DFT results

formula	case	functional	remark	Gibbs energy change under standard-state conditions at 25 °C [kJ/mol]
the aqueous conversion of [Ni(C4H13N3)(H2O)3]²⁺ (octahedral, triplet, ligand bound by 3 amine N) to [Ni(C4H13N3)(H2O)2]²⁺ (square pyramidal, triplet, ligand bound by 3 amine N)	balanced by liquid water; ligand, in any protonation state: diethylenetriamine	r2SCAN-D4/SMD//B3LYP-D4 with no outer waters	not checked against measurements	17.0
aqueous conversion of [Co(C2H2N3)(H2O)5]⁺ (octahedral, quartet, ligand bound by 1 ring N) to [Co(C2H2N3)(H2O)4]⁺ (trigonal bipyramidal, quartet, ligand bound by 1 ring N)	balanced by liquid water; ligand, in any protonation state: 1,2,4-triazole	ωB97M-V/SMD//B3LYP-D4 with no outer waters	not checked against measurements	14.0
aqueous conversion of [Cu(C2H4N4)(OH)(H2O)3]⁺ (square pyramidal, doublet, ligand bound by 1 ring N, protonated at ring N) to [Cu(C2H4N4)(OH)(H2O)2]⁺ (square planar, doublet, ligand bound by 1 ring N, protonated at ring N)	balanced by liquid water; ligand, in any protonation state: 3-amino-1,2,4-triazole	ωB97M-V/SMD//B3LYP-D4 with no outer waters	not checked against measurements	2.3
the aqueous conversion of [Ru(C7H3NO4)(H2O)3]⁺ (distorted octahedral, doublet, ligand bound by 2 carboxyl O and 1 ring N) to [Ru(C7H3NO4)(H2O)4]⁺ (octahedral, doublet, ligand bound by 1 carboxyl O and 1 ring N)	balanced by liquid water; ligand, in any protonation state: dipicolinate	LC-ωPBE-D3(BJ)/SMD//B3LYP-D4 with no outer waters	not checked against measurements	30.0
the aqueous conversion of [Hf(HO2)(OH)3(H2O)2] (pentagonal bipyramidal, singlet, ligand bound by 1 O and 1 OH, protonated at coordinated O) to [Hf(O2)(OH)2(H2O)3] (pentagonal bipyramidal, singlet, ligand bound by 2 O)	balanced by liquid water; ligand, in any protonation state: peroxide	ωB97M-V/SMD//B3LYP-D4 with 12 explicit outer waters and a learned potential's vibrations	not checked against measurements; unsure by about 10 kJ/mol	2.0
aqueous conversion of [RuF(OH)(H2O)4]²⁺ (octahedral, triplet) to [RuF(OH)(H2O)4]²⁺ (octahedral, singlet)	-	LC-ωPBE-D3(BJ)/SMD//B3LYP-D4 with no outer waters	not checked against measurements	44.4
the aqueous conversion of [Sc(OH)(H2O)5]²⁺ (octahedral, singlet) to [Sc(OH)(H2O)6]²⁺ (pentagonal bipyramidal, singlet)	balanced by liquid water	ωB97M-V/SMD//B3LYP-D4 with no outer waters	not checked against measurements	7.0
aqueous conversion of [Zn(C2H8N2)(OH)(H2O)3]⁺ (octahedral, singlet, ligand bound by 2 amine N) to [Zn(C2H8N2)(OH)(H2O)]⁺ (tetrahedral, singlet, ligand bound by 2 amine N)	balanced by liquid water; ligand, in any protonation state: ethylenediamine	ωB97M-V/SMD//B3LYP-D4 with 12 explicit outer waters and a learned potential's vibrations	not checked against measurements; unsure by about 10 kJ/mol	5.0
aqueous conversion of [Bi(CH3N5)(OH)(H2O)5]²⁺ (distorted pentagonal bipyramidal, singlet, ligand bound by 1 ring N, protonated at ring N) to [Bi(CH3N5)(OH)(H2O)4]²⁺ (pentagonal pyramidal, singlet, ligand bound by 1 ring N, protonated at ring N)	balanced by liquid water; ligand, in any protonation state: 5-aminotetrazolate	LC-ωPBE-D3(BJ)/SMD//B3LYP-D4 with no outer waters	not checked against measurements	-2.6
aqueous conversion of [Zr(NH3)(OH)2(H2O)5]²⁺ (dodecahedral, singlet) to [Zr(NH3)(OH)2(H2O)4]²⁺ (pentagonal bipyramidal, singlet)	balanced by liquid water	ωB97M-V/SMD//B3LYP-D4 with no outer waters	not checked against measurements	-7.0
aqueous conversion of [Al(C7H4O3)(H2O)4]⁺ (octahedral, singlet, ligand bound by 1 carboxyl O and 1 phenolic O) to [Al(C7H5O3)(OH)(H2O)3]⁺ (octahedral, singlet, ligand bound by 1 carboxyl O and 1 phenolic O, protonated at carboxyl O)	balanced by liquid water; ligand, in any protonation state: salicylate	PBE0-D3(BJ)/SMD//B3LYP-D4 with no outer waters	not checked against measurements	18.0
aqueous conversion of [Cu(C2H2N3)(H2O)4]⁺ (square pyramidal, doublet, ligand bound by 1 ring N) to [Cu(C2H2N3)(H2O)3]⁺ (square planar, doublet, ligand bound by 1 ring N)	balanced by liquid water; ligand, in any protonation state: 1,2,3-triazole	r2SCAN-D4/SMD//B3LYP-D4 with no outer waters	not checked against measurements	11.7
aqueous conversion of [Ti(C3H6NO2)(OH)3(H2O)] (octahedral, singlet, ligand bound by 1 amine N and 1 carboxyl O) to [Ti(C3H7NO2)(OH)4] (trigonal bipyramidal, singlet, ligand bound by 1 carboxyl O, protonated at amine N)	balanced by liquid water; ligand, in any protonation state: β-alaninate	ωB97M-V/SMD//B3LYP-D4 with 12 explicit outer waters and a learned potential's vibrations	not checked against measurements; unsure by about 10 kJ/mol	11.0
aqueous conversion of [InF(H2O)5]²⁺ (octahedral, singlet) to [InF(H2O)6]²⁺ (pentagonal bipyramidal, singlet)	balanced by liquid water	PBE0-D3(BJ)/SMD//B3LYP-D4 with no outer waters	not checked against measurements	25.2
aqueous conversion of [Fe(NH3)3(OH)(H2O)2]⁺ (octahedral, quintet) to [Fe(NH3)3(OH)(H2O)]⁺ (trigonal bipyramidal, quintet)	balanced by liquid water	ωB97M-V/SMD//B3LYP-D4 with 12 explicit outer waters and a learned potential's vibrations	not checked against measurements; unsure by about 10 kJ/mol	9.0
aqueous conversion of [Ga(C6H4O2)2(H2O)]⁻ (trigonal bipyramidal, singlet, ligand bound by 4 phenolic O) to [Ga(C6H4O2)2]⁻ (tetrahedral, singlet, ligand bound by 4 phenolic O)	balanced by liquid water; ligand, in any protonation state: catecholate	ωB97M-V/SMD//B3LYP-D4 with no outer waters	not checked against measurements	1.3
aqueous conversion of [VF5(H2O)]²⁻ (octahedral, triplet) to [VF5]²⁻ (trigonal bipyramidal, triplet)	balanced by liquid water	LC-ωPBE-D3(BJ)/SMD//B3LYP-D4 with no outer waters	not checked against measurements	7.2
the aqueous conversion of [Zn(NH3)(H2O)5]²⁺ (octahedral, singlet) to [Zn(NH3)(H2O)4]²⁺ (trigonal bipyramidal, singlet)	balanced by liquid water	PBE0-D3(BJ)/SMD//B3LYP-D4 with no outer waters	not checked against measurements	5.0
aqueous conversion of [Ni(C6H6O7)(H2O)3] (octahedral, triplet, ligand bound by 1 alcohol OH and 2 carboxyl O, protonated at carboxyl O and coordinated alcohol O) to [Ni(C6H6O7)(H2O)4] (octahedral, triplet, ligand bound by 1 alcohol OH and 1 carboxyl O, protonated at carboxyl O and coordinated alcohol O)	balanced by liquid water; ligand, in any protonation state: citrate	PBE0-D3(BJ)/SMD//B3LYP-D4 with no outer waters	not checked against measurements	14.6
aqueous conversion of [VO2(C3H4O4)(H2O)3]⁺ (octahedral, singlet, ligand bound by 1 carboxyl O, protonated at carboxyl O ×2) to [VO(C3H4O4)(OH)2(H2O)2]⁺ (octahedral, singlet, ligand bound by 1 carboxyl O, protonated at carboxyl O ×2)	balanced by liquid water; ligand, in any protonation state: malonate	ωB97M-V/SMD//B3LYP-D4 with 12 explicit outer waters and a learned potential's vibrations	not checked against measurements; unsure by about 10 kJ/mol	16.0
the aqueous conversion of [Ti(C3H2O4)(OH)3(H2O)]⁻ (distorted octahedral, singlet, ligand bound by 2 carboxyl O) to [Ti(C3H2O4)(OH)3]⁻ (trigonal bipyramidal, singlet, ligand bound by 2 carboxyl O)	balanced by liquid water; ligand, in any protonation state: malonate	PBE0-D3(BJ)/SMD//B3LYP-D4 with no outer waters	not checked against measurements	-3.4
aqueous conversion of [Y(C5H7O2)(H2O)6]²⁺ (dodecahedral, singlet, ligand bound by 2 carbonyl O) to [Y(C5H7O2)(H2O)7]²⁺ (tricapped trigonal prismatic, singlet, ligand bound by 2 carbonyl O)	balanced by liquid water; ligand, in any protonation state: acetylacetonate	LC-ωPBE-D3(BJ)/SMD//B3LYP-D4 with no outer waters	not checked against measurements	19.4
aqueous conversion of [Cu(C2H3N3)(H2O)5]²⁺ (octahedral, doublet, ligand bound by 1 ring N, protonated at ring N) to [Cu(C2H3N3)(H2O)3]²⁺ (square planar, doublet, ligand bound by 1 ring N, protonated at ring N)	balanced by liquid water; ligand, in any protonation state: 1,2,4-triazole	ωB97M-V/SMD//B3LYP-D4 with no outer waters	not checked against measurements	23.6
aqueous conversion of [CdF2(OH)(H2O)]⁻ (distorted tetrahedral, singlet) to [CdF2(OH)]⁻ (trigonal planar, singlet)	balanced by liquid water	r2SCAN-D4/SMD//B3LYP-D4 with no outer waters	not checked against measurements	11.8
aqueous conversion of [Ge(C2O4)(OH)2(H2O)2] (octahedral, singlet, ligand bound by 2 carboxyl O) to [Ge(C2O4)(OH)2(H2O)] (trigonal bipyramidal, singlet, ligand bound by 2 carboxyl O)	balanced by liquid water; ligand, in any protonation state: oxalate	LC-ωPBE-D3(BJ)/SMD//B3LYP-D4 with no outer waters	not checked against measurements	-16.6
aqueous conversion of [Hf(C2H3O2)(OH)3(H2O)2] (distorted octahedral, singlet, ligand bound by 1 carboxyl O) to [Hf(C2H3O2)(OH)3(H2O)] (octahedral, singlet, ligand bound by 2 carboxyl O)	balanced by liquid water; ligand, in any protonation state: acetate	LC-ωPBE-D3(BJ)/SMD//B3LYP-D4 with no outer waters	not checked against measurements	0.8
aqueous conversion of [Ni(C3H5NO2S)(H2O)3] (octahedral, triplet, ligand bound by 1 amine N, 1 carboxyl O and 1 thiol S) to [Ni(C3H5NO2S)(H2O)4] (octahedral, triplet, ligand bound by 1 amine N and 1 thiol S)	balanced by liquid water; ligand, in any protonation state: L-cysteinate	PBE0-D3(BJ)/SMD//B3LYP-D4 with no outer waters	not checked against measurements	14.4
the aqueous conversion of [Ce(C3H2O4)(OH)(H2O)6] (dodecahedral, doublet, ligand bound by 1 carboxyl O) to [Ce(C3H2O4)(OH)(H2O)4] (capped octahedral, doublet, ligand bound by 2 carboxyl O)	balanced by liquid water; ligand, in any protonation state: malonate	LC-ωPBE-D3(BJ)/SMD//B3LYP-D4 with no outer waters	not checked against measurements	-22.2
aqueous conversion of [MoO2(H2PO4)(OH)(H2O)2] (distorted octahedral, singlet, ligand bound by 1 phosphoryl O, protonated at phosphoryl O ×2) to [MoO2(H2PO4)(OH)(H2O)] (octahedral, singlet, ligand bound by 2 phosphoryl O, protonated at phosphoryl O ×2)	balanced by liquid water; ligand, in any protonation state: phosphate	LC-ωPBE-D3(BJ)/SMD//B3LYP-D4 with no outer waters	not checked against measurements	1.2
aqueous conversion of [CdCl(OH)(H2O)3] (distorted trigonal bipyramidal, singlet) to [CdCl(OH)(H2O)2] (tetrahedral, singlet)	balanced by liquid water	ωB97M-V/SMD//B3LYP-D4 with no outer waters	not checked against measurements	-2.5
aqueous conversion of [Cu(H2PO4)(H2O)3] (roughly tetrahedral, singlet, ligand bound by 1 phosphoryl O, protonated at phosphoryl O ×2) to [Cu(H2PO4)(H2O)] (linear, singlet, ligand bound by 1 phosphoryl O, protonated at phosphoryl O ×2)	balanced by liquid water; ligand, in any protonation state: phosphate	PBE0-D3(BJ)/SMD//B3LYP-D4 with no outer waters	not checked against measurements	-14.5
aqueous conversion of [CeCl2(OH)(H2O)5] (dodecahedral, doublet) to [CeCl2(OH)(H2O)3] (octahedral, doublet)	balanced by liquid water	LC-ωPBE-D3(BJ)/SMD//B3LYP-D4 with no outer waters	not checked against measurements	-4.3